* strontium magnesium niobate (space group P-3m1, no. 164): MPB, on r2SCAN with the gap of HSE06 least pitch of two waveguides at 450 nm 732 nm
* Mo1 O6 Ra3 (space group Fm-3m, no. 225): MPB, on r2SCAN with the gap of HSE06 least pitch of two waveguides at 450 nm 657 nm
* Aurivillius-phase calcium bismuth tantalate (space group Cmc2_1, no. 36): MPB, on r2SCAN with the gap of HSE06 least pitch of two waveguides at 450 nm 616 nm
* langbeinite-type Cs2Mg2W3O12: MPB, on r2SCAN with the gap of HSE06 least pitch of two waveguides at 450 nm 1100 nm
* TaBO4 (space group I41/amd), gap: own, wavelength: 450, height: 90: MPB, on r2SCAN+rVV10 least pitch of two waveguides at 450 nm 616 nm
* Al2 Be1 N4 Si1 (space group I-42m, no. 121): MPB, on r2SCAN with the gap of HSE06 least pitch of two waveguides at 450 nm 788 nm
* Dion–Jacobson RbSr2Nb3O10: MPB, on r2SCAN with the gap of HSE06 least pitch of two waveguides at 450 nm 738 nm
* Mg3 O6 W1 (space group R-3, no. 148): MPB, on r2SCAN with the gap of HSE06 least pitch of two waveguides at 450 nm 783 nm